Crystal; Space group; Functional; Result
BaPbMnO4; I4mm; mBJ; largest on-site spin moment 2.500 μ_B
SrCaIr2Al6; Amm2; DFT-PBEsol; cell volume per atom 19.8 Å3/atom